Compound  Space group  System  Method  Calculated band-gap energy [eV]
orthorhombic In4AsSb3  Fmm2  -  AM05  0.00
monoclinic In2AlP2As  Cm  -  revTPSS  1.06
trigonal TaSn2PtTe8  P3m1  -  DFT-HSE06  0.00
rhombohedral KCd2Mg2As3  R-3m  -  DFT-HSE06  0.52
hexagonal Zr5Tl  P-62m  -  DFT-PBEsol  0.00
FeNi5  Cmmm  +4.5% uniaxial strain along [001]  PBEsol+DMFT  0.00
orthorhombic Ta3NbW2Cu2  Pmm2  -  MS-B86bl  0.00
monoclinic NbSn3S2Se6  P2/m  -  TM  0.00
cubic AgBC4N4  P-43m  -  DFT-HSE06  6.08
monoclinic Zr3Ti2VCu2  C2  -  DFT-PBEsol  0.00
triclinic Ca2MgMoO6  P-1  at the lattice parameters of Sr2MgMoO6  DFT-HSE06  3.64
tetragonal Cd4MnPd5  P4/mmm  spins antiparallel between neighbouring (001) planes  DFT-HSE06  0.00